Simulation summary

Formula & Symmetry & Case & Theory & Remark & Magnetization M [μ_B/atom] & lab value \\
\hline
rhombohedral BiFeO3 & R3c & +2% biaxial strain in the (11-20) plane, other dimensions held & r2SCAN & - & 0.00 & BiFeO3 (perovskite): saturation moment per atom 0.01 μB (in a saturating field, 5 K, weak ferromagnetism of canted antiferromagnet, epitaxial film, SQUID magnetometry) \\
MnSn2 & I4/mcm & +1.2% biaxial strain in the (110) plane & PBEsol & - & 0.71 & - \\
Li$_{2}$CrBr$_{4}$ & C2/m & (010)-plane biaxial strain: +1.6%, cell clamped out of plane & HSE06 & - & 0.00 & - \\
MnBiO$_{4}$ & I4$_{1}$/amd & 90° magnetic spiral & HSE06 & - & 0.00 & - \\
FeCo$_{4}$Si$_{2}$ & R$\bar{3}$m & - & PBEsol & - & 0.62 & - \\
Ba3MnSb2O6 & P-3m1 & at 3 GPa & r2SCAN & - & 0.37 & - \\
Cu6SiO8 & F-43m & - & HSE06 & - & 0.40 & - \\
Fe5Co2Ni & R3m & - & HSE06 & - & 2.47 & - \\
VAu$_{3}$ & Pm$\bar{3}$m & with the lattice vectors of VPt$_{3}$ & r2SCAN & - & 0.91 & - \\
VRuFePt & Pmmm & - & WC & doubtful & 0.45 & - \\
LaFeSe$_{3}$ & Pnma & in the ferromagnetic phase & PBEsol & - & 0.53 & - \\
SnNi5 & P-62m & - & r2SCAN & - & 0.28 & - \\
AlVCl4I2 & C2/m & - & r²SCAN+rVV10 & - & 0.25 & - \\
TaMnGa & I4mm & - & HSE06 & - & 0.71 & - \\
Lu$_{3}$Co$_{2}$Zn & P4/mmm & - & PBEsol+SOC & - & 0.09 & - \\
K$_{2}$Cu$_{2}$CrTe$_{4}$ & C2/m & - & PBEsol & - & 0.32 & - \\